HfPtS4 (P2/m) was studied in PBE+D3(BJ), where its a-axis length equals 5.634 Å, its cell parameter along the b axis equals 3.588 Å, its lattice constant c equals 5.863 Å, its mass per unit volume equals 7.035 g/cc, its mean NN distance equals 2.441 Å and its interaxial angle β in the conventional cell equals 92.27 deg.

Within SevenNet-l3i5 (machine-learned potential), SrAl2PbO6 (P4/mmm) is found to have a K0 of 161 GPa.

Within r2SCAN meta-GGA, monoclinic Ti-Ir-Cu compound Ti2IrCu (P21/m, No. 11) is found to have a cell volume per atom of 14.8 A^3/atom.

Within r2SCAN meta-GGA, monoclinic TaSbO5 (Pm, No. 6) (external pressure of 6 GPa) is found to have an a-axis length of 3.802 Å, a cell parameter along the b axis of 3.767 Å, a lattice constant c of 6.877 Å, a mass per unit volume of 6.952 g/cc, a mean NN distance of 1.904 Å and a Sb-site bond length averaged over the 6 nearest neighbours of 1.946 Å.